Simulation summary

InCuNiHf in F-43m, #216 | HSEsol | lowest ω_opt(Γ) (< 0 if imaginary): 135.2 cm⁻¹
PbCuAsO4 in P-1, #2, +1.5% biaxial strain in the (001) plane | r²SCAN | lowest ω_opt(Γ) (< 0 if imaginary): 46.47 cm⁻¹ | average electronic part of the relative permittivity: 4.253 | n_avg (long-wavelength limit, mean over directions): 2.062
Lu3MgO in Pm-3m, #221, +3% biaxial strain in the (111) plane | r²SCAN | lowest ω_opt(Γ) (< 0 if imaginary): 95.63 cm⁻¹
FeLaSr2O6 in Fm-3m, #225 | MACE-MPA-0 (machine-learned potential) (remark: not the ground state) | lowest ω_opt(Γ) (< 0 if imaginary): -153.6 cm⁻¹
Ba2OsBiO6 in R-3, at 1.5 GPa | r²SCAN (remark: not the ground state) | lowest ω_opt(Γ) (< 0 if imaginary): 36.86 cm⁻¹
ZnCu2GeS3Te in Cm, #8, +1.5% shear strain between [001] and [010] | GGA-PBEsol | lowest ω_opt(Γ) (< 0 if imaginary): 67.70 cm⁻¹
CdNaRbO2 in C2/m, #12 | GGA-PBEsol | lowest ω_opt(Γ) (< 0 if imaginary): 48.72 cm⁻¹
Hg2MgSSe2 in Cmc2_1, #36 | GGA-PBEsol | lowest ω_opt(Γ) (< 0 if imaginary): 23.63 cm⁻¹
AlGa3P2As2 in Pmm2, #25 | r²SCAN | lowest ω_opt(Γ) (< 0 if imaginary): 74.36 cm⁻¹ | average electronic part of the relative permittivity: 9.611 | n_avg (long-wavelength limit, mean over directions): 3.100
CaNaP in F-43m, #216 | GGA-PBEsol | lowest ω_opt(Γ) (< 0 if imaginary): 202.8 cm⁻¹ | average electronic part of the relative permittivity: 6.080 | lattice thermal conductivity at room temperature, averaged over x, y and z: 8.098 W/(m K) | κ_l,avg (300 K, no isotope scattering): 8.172 W/(m K) | n_avg (long-wavelength limit, mean over directions): 2.466 | refractive index difference n_e − n_o: 0.000
IrLaNaSr2 in P4/mmm, #123 | BLYP | lowest ω_opt(Γ) (< 0 if imaginary): 55.20 cm⁻¹
rock-salt yttrium(III) nitride in Fm-3m, #225, +3% uniaxial strain along [001], other dimensions held | r²SCAN | lowest ω_opt(Γ) (< 0 if imaginary): 52.24 cm⁻¹